First-principles data

At the vdW-DF2 level, BaSrSb4O12 (space group P2/m) (+0.75% uniaxial strain along [100]) (remark: doubtful) shows a directional harmonic mean hole mass ⟨1/mh*⟩⁻¹ of 3.247 m_e.
According to DFT-PBE, tetragonal GeSi2 (space group I-4m2) has a unit cell dimension a of 3.930 Å, a c of 16.62 Å, a crystallographic density Dx of 3.332 g/cc, an average nearest-neighbor distance of 2.397 Å, a d_min(Si–first shell) of 2.380 Å and a maximum first-shell Si–neighbour separation r_max of 2.418 Å.
At the PET-MAD-S 1.6+D3(BJ) (machine-learned potential) level, AlBNAs (space group P-6m2) (remark: without LO-TO splitting) shows an ω_max(Γ) of 952 cm⁻¹.
At the MACE-MPA-0+D3(BJ) (machine-learned potential) level, tetragonal Ge5N8Si (space group I-4) shows a V/N of 11 Å3/atom.